Simulation summary

At the r²SCAN level, an O atom (bonded to 2 In and 1 Ga; 1.61 Å from the defect) at interstitial H (charge +1; as a hydroxyl; nearest metals In at 2.6 Å, Zn at 2.7 Å, In at 2.7 Å, Ga at 2.7 Å and In at 3.0 Å) in amorphous mixed oxide of indium, gallium and zinc in the atomic proportions 2:1:2 (remark: not checked against measurements; a learned potential made the glass; without the cell's charged background, about 0.2 eV higher per unit of positive charge; with the core hole its sign may differ) shows an initial-state O 1s core-level binding energy shift relative to the O average in the defect-free film of -0.02 eV and an O 1s binding energy shift in the initial-state approximation, relative to the same atom without the defect of 0.33 eV.
According to r²SCAN, an O atom (bonded to 1 In and 3 Zn; 2.46 Å from the defect) at an O vacancy (charge +2; the missing O was bonded to 4 Zn; nearest metals Zn at 2.0 Å, Zn at 2.4 Å, Zn at 2.8 Å, Zn at 2.8 Å and Zn at 3.1 Å) in non-crystalline In-Zn oxide of metal composition In:Zn = 1:2 (remark: not checked against measurements; a learned potential made the glass; includes a lasting rearrangement of the glass; without the cell's charged background, about 0.2 eV higher per unit of positive charge; with the core hole its sign may differ) has an initial-state O 1s core-level binding energy shift relative to the O average in the defect-free film of 0.08 eV and an O 1s binding energy shift in the initial-state approximation, relative to the same atom without the defect of 0.45 eV.
According to r²SCAN, an O atom (bonded to 4 In; to 3 In without the defect; 2.74 Å from the defect) at interstitial H (charge -1; as H on metal; nearest metals In at 1.9 Å, In at 2.0 Å, In at 2.9 Å, In at 3.1 Å and In at 3.3 Å) in non-crystalline In-Zn oxide of metal composition In:Zn = 5:1 (remark: not checked against measurements; a learned potential made the glass; usually not the lowest form at this charge; includes a lasting rearrangement of the glass; without the cell's charged background, about 0.2 eV higher per unit of positive charge; with the core hole its sign may differ) has an initial-state O 1s core-level binding energy shift relative to the O average in the defect-free film of -0.51 eV and an O 1s binding energy shift in the initial-state approximation, relative to the same atom without the defect of 0.07 eV.
At the r²SCAN level, an O atom (bonded to 1 In, 1 Ga and 1 Zn; 2.92 Å from the defect) at an O vacancy holding one H (charge -1; as H on metal; the missing O was bonded to 2 In and 1 Ga; nearest metals Ga at 2.0 Å, In at 2.4 Å, In at 2.4 Å, Zn at 3.1 Å and Ga at 3.1 Å) in amorphous mixed oxide of indium, gallium and zinc in the atomic proportions 2:1:3 (remark: not checked against measurements; a learned potential made the glass; it may ionize in a larger cell; metals trap two of the electrons, and in HSE06 such forms are almost never as stable as charge +1; includes a lasting rearrangement of the glass; without the cell's charged background, about 0.2 eV higher per unit of positive charge; with the core hole its sign may differ) shows an initial-state O 1s core-level binding energy shift relative to the O average in the defect-free film of 0.08 eV and an O 1s binding energy shift in the initial-state approximation, relative to the same atom without the defect of -0.15 eV.
At the r²SCAN level, an O atom (bonded to 4 Zn; 3.40 Å from the defect) at interstitial H (charge -1; as H on metal; nearest metals Zn at 1.6 Å, Zn at 1.7 Å, Zn at 2.9 Å, Zn at 3.1 Å and Zn at 3.2 Å) in amorphous mixed oxide of indium, gallium and zinc in the atomic proportions 1:3:6 (remark: not checked against measurements; a learned potential made the glass; usually not the lowest form at this charge; includes a lasting rearrangement of the glass; without the cell's charged background, about 0.2 eV higher per unit of positive charge; with the core hole its sign may differ) shows an initial-state O 1s core-level binding energy shift relative to the O average in the defect-free film of -0.10 eV and an O 1s binding energy shift in the initial-state approximation, relative to the same atom without the defect of 0.08 eV.
According to r²SCAN, an O atom (bonded to 3 Ga; 3.15 Å from the defect) at interstitial H (charge -1; as H on metal; nearest metals Ga at 1.6 Å, Ga at 2.6 Å, Ga at 2.7 Å, Ga at 2.8 Å and Zn at 2.9 Å) in non-crystalline Ga-Zn oxide of metal composition Ga:Zn = 5:1 (remark: not checked against measurements; a learned potential made the glass; usually not the lowest form at this charge; without the cell's charged background, about 0.2 eV higher per unit of positive charge; with the core hole its sign may differ) has an initial-state O 1s core-level binding energy shift relative to the O average in the defect-free film of 0.30 eV and an O 1s binding energy shift in the initial-state approximation, relative to the same atom without the defect of 0.05 eV.
According to r²SCAN, an O atom (neighbours Zn at 1.98 Å (which has 4 O), Zn at 2.00 Å (4 O), In at 2.15 Å (5 O), In at 2.25 Å (6 O); 2.56 Å from the defect) at an O vacancy (charge 0; the missing O was bonded to 1 In and 2 Zn; nearest metals Zn at 1.6 Å, Zn at 1.6 Å, In at 2.1 Å, Zn at 2.8 Å and In at 3.0 Å) in amorphous mixed oxide of indium, gallium and zinc in the atomic proportions 1:1:2 (remark: not checked against measurements; a learned potential made the glass; with the core hole its sign may differ) has an initial-state O 1s core-level binding energy shift relative to the O average in the defect-free film of -0.42 eV and an O 1s binding energy shift in the initial-state approximation, relative to the same atom without the defect of 0.23 eV.
According to r²SCAN, an O atom (bonded to 3 Ga; 1.64 Å from the defect) at an O vacancy (charge +2; the missing O was bonded to 3 Ga; nearest metals Ga at 1.6 Å, Ga at 2.1 Å, Ga at 2.2 Å, Ga at 3.1 Å and Ga at 3.3 Å) in amorphous Ga₂O₃ (remark: not checked against measurements; a learned potential made the glass; includes a lasting rearrangement of the glass; without the cell's charged background, about 0.2 eV higher per unit of positive charge; with the core hole its sign may differ) has an initial-state O 1s core-level binding energy shift relative to the O average in the defect-free film of 0.18 eV and an O 1s binding energy shift in the initial-state approximation, relative to the same atom without the defect of -0.11 eV.
At the r²SCAN level, an O atom (bonded to 4 In; 2.73 Å from the defect) at interstitial H (charge +1; as a hydroxyl; nearest metals Ga at 2.4 Å, In at 2.6 Å, In at 2.7 Å, Zn at 2.8 Å and In at 3.0 Å) in amorphous In-Ga-Zn oxide (In:Ga:Zn = 3:1:1) (remark: not checked against measurements; a learned potential made the glass; without the cell's charged background, about 0.2 eV higher per unit of positive charge; with the core hole its sign may differ) shows an initial-state O 1s core-level binding energy shift relative to the O average in the defect-free film of 0.70 eV and an O 1s binding energy shift in the initial-state approximation, relative to the same atom without the defect of 0.00 eV.
According to r²SCAN, an O atom (bonded to 2 In, 1 Ga and 1 Zn; 3.53 Å from the defect) at an O vacancy with one H 2.1 Å away (charge -1; as H on metal; the missing O was bonded to 1 In and 2 Ga; the metals nearest to the vacant site are Ga at 1.6 Å, Ga at 1.6 Å, In at 2.3 Å, Ga at 3.5 Å and Ga at 3.8 Å) in amorphous mixed oxide of indium, gallium and zinc in the atomic proportions 2:3:1 (remark: not checked against measurements; a learned potential made the glass; metals trap two of the electrons, and in HSE06 such forms are almost never as stable as charge +1; without the cell's charged background, about 0.2 eV higher per unit of positive charge; with the core hole its sign may differ) has an initial-state O 1s core-level binding energy shift relative to the O average in the defect-free film of 0.29 eV and an O 1s binding energy shift in the initial-state approximation, relative to the same atom without the defect of -0.04 eV.
According to r²SCAN, an O atom (neighbours Zn at 1.95 Å (which has 4 O), Zn at 1.95 Å (4 O), Zn at 1.99 Å (3 O), Zn at 2.06 Å (4 O); 2.98 Å from the defect) at an O vacancy (charge 0; the missing O was bonded to 1 Ga and 2 Zn; nearest metals Zn at 1.3 Å, Ga at 1.6 Å, Zn at 1.7 Å, Zn at 3.4 Å and Ga at 3.5 Å) in non-crystalline Ga-Zn oxide of metal composition Ga:Zn = 1:2 (remark: not checked against measurements; a learned potential made the glass; with the core hole its sign may differ) has an initial-state O 1s core-level binding energy shift relative to the O average in the defect-free film of -0.70 eV and an O 1s binding energy shift in the initial-state approximation, relative to the same atom without the defect of -0.35 eV.
At the r²SCAN level, an O atom (bonded to 1 In, 2 Ga and 1 Zn; 2.51 Å from the defect) at an O vacancy (charge +2; the missing O was bonded to 2 In and 2 Ga; nearest metals In at 2.2 Å, Ga at 2.3 Å, Ga at 2.4 Å, In at 2.7 Å and Ga at 3.3 Å) in amorphous InGaZnO₄ (remark: not checked against measurements; a learned potential made the glass; without the cell's charged background, about 0.2 eV higher per unit of positive charge; with the core hole its sign may differ) shows an initial-state O 1s core-level binding energy shift relative to the O average in the defect-free film of 0.86 eV and an O 1s binding energy shift in the initial-state approximation, relative to the same atom without the defect of 0.49 eV.
According to r²SCAN, an O atom (bonded to 1 In and 2 Ga; 2.27 Å from the defect) at interstitial H (charge +1; as a hydroxyl; nearest metals Ga at 2.4 Å, Zn at 2.5 Å, Ga at 2.8 Å, Zn at 2.9 Å and Ga at 3.1 Å) in amorphous mixed oxide of indium, gallium and zinc in the atomic proportions 3:2:1 (remark: not checked against measurements; a learned potential made the glass; without the cell's charged background, about 0.2 eV higher per unit of positive charge; with the core hole its sign may differ) has an initial-state O 1s core-level binding energy shift relative to the O average in the defect-free film of 0.70 eV and an O 1s binding energy shift in the initial-state approximation, relative to the same atom without the defect of 0.20 eV.
According to r²SCAN, an O atom (bonded to 3 Ga; 3.09 Å from the defect) at an O vacancy holding one H (charge -1; as H on metal; the missing O was bonded to 3 Ga; nearest metals Ga at 1.5 Å, Ga at 2.0 Å, Zn at 2.7 Å, Ga at 2.8 Å and Zn at 3.4 Å) in non-crystalline Ga-Zn oxide of metal composition Ga:Zn = 2:1 (remark: not checked against measurements; a learned potential made the glass; metals trap two of the electrons; without the cell's charged background, about 0.2 eV higher per unit of positive charge; with the core hole its sign may differ) has an initial-state O 1s core-level binding energy shift relative to the O average in the defect-free film of -0.25 eV and an O 1s binding energy shift in the initial-state approximation, relative to the same atom without the defect of -0.26 eV.
At the r²SCAN level, an O atom (bonded to 4 In; to 4 In and 1 Ga without the defect; 2.89 Å from the defect) at an O vacancy (charge 0; the missing O was bonded to 1 In and 2 Ga; nearest metals Ga at 1.7 Å, Ga at 2.0 Å, In at 2.4 Å, In at 2.9 Å and Ga at 3.7 Å) in amorphous In-Ga oxide (In:Ga = 2:1) (remark: not checked against measurements; a learned potential made the glass; it may ionize in a larger cell; with the core hole its sign may differ) shows an initial-state O 1s core-level binding energy shift relative to the O average in the defect-free film of -0.34 eV and an O 1s binding energy shift in the initial-state approximation, relative to the same atom without the defect of 0.09 eV.
According to r²SCAN, an O atom (bonded to 2 In and 2 Zn; 3.34 Å from the defect) at interstitial H (charge +1; as a hydroxyl; nearest metals Zn at 2.4 Å, In at 2.5 Å, Zn at 2.5 Å, In at 2.6 Å and Zn at 3.0 Å) in amorphous In-Zn oxide (In:Zn = 1:3) (remark: not checked against measurements; a learned potential made the glass; without the cell's charged background, about 0.2 eV higher per unit of positive charge; with the core hole its sign may differ) has an initial-state O 1s core-level binding energy shift relative to the O average in the defect-free film of 0.29 eV and an O 1s binding energy shift in the initial-state approximation, relative to the same atom without the defect of 0.13 eV.
At the r²SCAN level, an O atom (bonded to 1 In and 2 Zn; 1.69 Å from the defect) at interstitial H (charge +1; as a hydroxyl; nearest metals Zn at 2.5 Å, Zn at 2.5 Å, In at 2.6 Å, Zn at 2.9 Å and Zn at 2.9 Å) in non-crystalline In-Zn oxide of metal composition In:Zn = 1:1 (remark: not checked against measurements; a learned potential made the glass; without the cell's charged background, about 0.2 eV higher per unit of positive charge; with the core hole its sign may differ) shows an initial-state O 1s core-level binding energy shift relative to the O average in the defect-free film of 0.59 eV and an O 1s binding energy shift in the initial-state approximation, relative to the same atom without the defect of 0.63 eV.
According to r²SCAN, an O atom (bonded to 1 In, 1 Ga and 1 Zn; 3.74 Å from the defect) at interstitial H (charge -1; as H on metal; nearest metals Ga at 1.8 Å, In at 1.9 Å, Ga at 3.1 Å, Ga at 3.3 Å and Ga at 3.3 Å) in amorphous In-Ga-Zn oxide (In:Ga:Zn = 1:3:2) (remark: not checked against measurements; a learned potential made the glass; usually not the lowest form at this charge; includes a lasting rearrangement of the glass; without the cell's charged background, about 0.2 eV higher per unit of positive charge; with the core hole its sign may differ) has an initial-state O 1s core-level binding energy shift relative to the O average in the defect-free film of -0.40 eV and an O 1s binding energy shift in the initial-state approximation, relative to the same atom without the defect of 0.01 eV.
At the r²SCAN level, an O atom (bonded to 3 Ga; 2.44 Å from the defect) at an O vacancy holding two H (charge +2; as one H on metal and a hydroxyl; the missing O was bonded to 3 Ga; nearest metals Ga at 1.9 Å, Ga at 1.9 Å, Ga at 3.1 Å, Ga at 3.8 Å and Ga at 3.9 Å) in non-crystalline In-Ga oxide of metal composition In:Ga = 1:5 (remark: not checked against measurements; a learned potential made the glass; without the cell's charged background, about 0.2 eV higher per unit of positive charge; with the core hole its sign may differ) shows an initial-state O 1s core-level binding energy shift relative to the O average in the defect-free film of 0.90 eV and an O 1s binding energy shift in the initial-state approximation, relative to the same atom without the defect of 0.17 eV.
At the r²SCAN level, an O atom (bonded to 3 In and 1 Zn; 3.33 Å from the defect) at an O vacancy holding one H (charge +1; as H on metal; the missing O was bonded to 3 In; nearest metals In at 2.1 Å, In at 2.2 Å, In at 2.5 Å, Zn at 3.1 Å and Zn at 3.1 Å) in amorphous In-Zn oxide (In:Zn = 2:1) (remark: not checked against measurements; a learned potential made the glass; without the cell's charged background, about 0.2 eV higher per unit of positive charge; with the core hole its sign may differ) shows an initial-state O 1s core-level binding energy shift relative to the O average in the defect-free film of -0.06 eV and an O 1s binding energy shift in the initial-state approximation, relative to the same atom without the defect of 0.07 eV.
At the r²SCAN level, an O atom (bonded to 4 Zn; 2.76 Å from the defect) at interstitial H (charge -1; as H on metal; nearest metals Zn at 1.7 Å, Zn at 1.7 Å, Zn at 2.9 Å, Zn at 3.1 Å and Zn at 3.2 Å) in non-crystalline In-Zn oxide of metal composition In:Zn = 1:5 (remark: not checked against measurements; a learned potential made the glass; usually not the lowest form at this charge; without the cell's charged background, about 0.2 eV higher per unit of positive charge; with the core hole its sign may differ) shows an initial-state O 1s core-level binding energy shift relative to the O average in the defect-free film of -0.04 eV and an O 1s binding energy shift in the initial-state approximation, relative to the same atom without the defect of -0.02 eV.
At the r²SCAN level, an O atom (neighbours Ga at 1.84 Å (which has 4 O), In at 2.05 Å (6 O), In at 2.10 Å (5 O); 3.77 Å from the defect) at interstitial H (charge -1; as H on metal; nearest metals Zn at 1.9 Å, Ga at 2.0 Å, In at 2.1 Å, In at 3.1 Å and In at 3.1 Å) in amorphous mixed oxide of indium, gallium and zinc in the atomic proportions 10:1:1 (remark: not checked against measurements; a learned potential made the glass; usually not the lowest form at this charge; without the cell's charged background, about 0.2 eV higher per unit of positive charge; with the core hole its sign may differ) shows an initial-state O 1s core-level binding energy shift relative to the O average in the defect-free film of -0.30 eV and an O 1s binding energy shift in the initial-state approximation, relative to the same atom without the defect of -0.59 eV.
At the r²SCAN level, an O atom (bonded to 3 Ga and 1 Zn; to 2 Ga and 1 Zn without the defect; 3.40 Å from the defect) at an O vacancy holding two H (charge +2; as one H on metal and a hydroxyl; the missing O was bonded to 1 In, 1 Ga and 1 Zn; nearest metals Ga at 2.0 Å, In at 2.2 Å, Zn at 2.2 Å, Ga at 3.2 Å and Ga at 3.8 Å) in amorphous mixed oxide of indium, gallium and zinc in the atomic proportions 1:4:1 (remark: not checked against measurements; a learned potential made the glass; without the cell's charged background, about 0.2 eV higher per unit of positive charge; with the core hole its sign may differ) shows an initial-state O 1s core-level binding energy shift relative to the O average in the defect-free film of 0.70 eV and an O 1s binding energy shift in the initial-state approximation, relative to the same atom without the defect of 0.52 eV.
According to r²SCAN, an O atom (neighbours Zn at 1.92 Å (which has 4 O), Zn at 1.94 Å (4 O), Zn at 1.99 Å (4 O), Zn at 2.03 Å (4 O)) in amorphous Ga-Zn oxide (Ga:Zn = 1:5) (defect-free, quenched sample 6) (remark: not checked against measurements; a learned potential made the glass) has an initial-state O 1s core-level binding energy shift relative to the O average in the defect-free film of 0.36 eV.
At the r²SCAN level, an O atom (of a hydroxyl; neighbours Zn at 1.99 Å (which has 5 O), Zn at 2.05 Å (4 O); H at 0.969 Å; 0.97 Å from the defect) at interstitial H (charge -1; as a hydroxyl; nearest metals Zn at 2.3 Å, Zn at 2.4 Å, Zn at 2.5 Å, In at 2.5 Å and Zn at 2.8 Å) in amorphous In-Ga-Zn oxide (In:Ga:Zn = 5:1:6) (remark: not checked against measurements; a learned potential made the glass; it may ionize in a larger cell; metals trap two of the electrons, and in HSE06 such forms are almost never as stable as charge +1; without the cell's charged background, about 0.2 eV higher per unit of positive charge; with the core hole its sign may differ) shows an initial-state O 1s core-level binding energy shift relative to the O average in the defect-free film of -0.05 eV and an O 1s binding energy shift in the initial-state approximation, relative to the same atom without the defect of -0.10 eV.
At the r²SCAN level, an O atom (of a hydroxyl; neighbours Ga at 1.91 Å (which has 4 O), Zn at 2.03 Å (4 O), Zn at 2.12 Å (4 O); H at 1.027 Å; 1.03 Å from the defect) at interstitial H (charge -1; as a hydroxyl; nearest metals Zn at 2.5 Å, Ga at 2.5 Å, Zn at 2.5 Å, Ga at 2.6 Å and Ga at 3.0 Å) in amorphous Ga-Zn oxide (Ga:Zn = 1:1) (remark: not checked against measurements; a learned potential made the glass; metals trap two of the electrons; includes a lasting rearrangement of the glass; without the cell's charged background, about 0.2 eV higher per unit of positive charge; with the core hole its sign may differ) shows an initial-state O 1s core-level binding energy shift relative to the O average in the defect-free film of 1.14 eV and an O 1s binding energy shift in the initial-state approximation, relative to the same atom without the defect of 1.69 eV.
At the r²SCAN level, an O atom (bonded to 1 In and 3 Zn; 3.28 Å from the defect) at an O vacancy (charge +2; the missing O was bonded to 2 In and 2 Zn; nearest metals In at 2.1 Å, Zn at 2.2 Å, In at 2.6 Å, Zn at 2.8 Å and In at 3.4 Å) in amorphous In-Ga-Zn oxide (In:Ga:Zn = 5:1:3) (remark: not checked against measurements; a learned potential made the glass; without the cell's charged background, about 0.2 eV higher per unit of positive charge; with the core hole its sign may differ) shows an initial-state O 1s core-level binding energy shift relative to the O average in the defect-free film of -0.27 eV and an O 1s binding energy shift in the initial-state approximation, relative to the same atom without the defect of -0.24 eV.
At the r²SCAN level, an O atom (bonded to 2 In and 1 Ga; 2.74 Å from the defect) at an O vacancy (charge +2; the missing O was bonded to 2 In and 1 Ga; nearest metals In at 2.3 Å, Ga at 2.3 Å, In at 2.4 Å, Ga at 3.2 Å and In at 3.4 Å) in amorphous In-Ga oxide (In:Ga = 3:1) (remark: not checked against measurements; a learned potential made the glass; includes a lasting rearrangement of the glass; without the cell's charged background, about 0.2 eV higher per unit of positive charge; with the core hole its sign may differ) shows an initial-state O 1s core-level binding energy shift relative to the O average in the defect-free film of -0.07 eV and an O 1s binding energy shift in the initial-state approximation, relative to the same atom without the defect of 0.11 eV.
At the r²SCAN level, an O atom (bonded to 2 In and 1 Ga; 2.65 Å from the defect) at interstitial H (charge +1; as a hydroxyl; nearest metals Ga at 2.3 Å, Ga at 2.4 Å, In at 2.8 Å, Ga at 3.0 Å and Ga at 3.0 Å) in non-crystalline In-Ga oxide of metal composition In:Ga = 1:2 (remark: not checked against measurements; a learned potential made the glass; without the cell's charged background, about 0.2 eV higher per unit of positive charge; with the core hole its sign may differ) shows an initial-state O 1s core-level binding energy shift relative to the O average in the defect-free film of -0.07 eV and an O 1s binding energy shift in the initial-state approximation, relative to the same atom without the defect of 0.13 eV.
According to r²SCAN, an O atom (bonded to 1 Ga and 2 Zn; 2.37 Å from the defect) at interstitial H (charge +1; as a hydroxyl; nearest metals Zn at 2.3 Å, Ga at 2.4 Å, Zn at 2.5 Å, Ga at 2.6 Å and Zn at 3.1 Å) in amorphous mixed oxide of indium, gallium and zinc in the atomic proportions 1:1:4 (remark: not checked against measurements; a learned potential made the glass; includes a lasting rearrangement of the glass; without the cell's charged background, about 0.2 eV higher per unit of positive charge; with the core hole its sign may differ) has an initial-state O 1s core-level binding energy shift relative to the O average in the defect-free film of 0.07 eV and an O 1s binding energy shift in the initial-state approximation, relative to the same atom without the defect of -0.05 eV.
At the r²SCAN level, an O atom (bonded to 3 In; 2.78 Å from the defect) at interstitial H (charge -1; as a hydroxyl; nearest metals In at 2.6 Å, In at 2.7 Å, In at 2.7 Å, In at 2.9 Å and In at 2.9 Å) in amorphous In₂O₃ (remark: not checked against measurements; a learned potential made the glass; metals trap two of the electrons, and in HSE06 such forms are almost never as stable as charge +1; includes a lasting rearrangement of the glass; without the cell's charged background, about 0.2 eV higher per unit of positive charge; with the core hole its sign may differ) shows an initial-state O 1s core-level binding energy shift relative to the O average in the defect-free film of -0.46 eV and an O 1s binding energy shift in the initial-state approximation, relative to the same atom without the defect of -0.11 eV.
At the r²SCAN level, an O atom (bonded to 1 In and 2 Ga; 2.88 Å from the defect) at an O vacancy holding one H (charge -1; as H on metal; the missing O was bonded to 1 In, 1 Ga and 2 Zn; nearest metals Ga at 2.0 Å, Zn at 2.1 Å, Zn at 2.1 Å, In at 2.5 Å and Ga at 3.3 Å) in amorphous In-Ga-Zn oxide (In:Ga:Zn = 3:1:2) (remark: not checked against measurements; a learned potential made the glass; it may ionize in a larger cell; metals trap two of the electrons, and in HSE06 such forms are almost never as stable as charge +1; without the cell's charged background, about 0.2 eV higher per unit of positive charge; with the core hole its sign may differ) shows an initial-state O 1s core-level binding energy shift relative to the O average in the defect-free film of 0.21 eV and an O 1s binding energy shift in the initial-state approximation, relative to the same atom without the defect of -0.06 eV.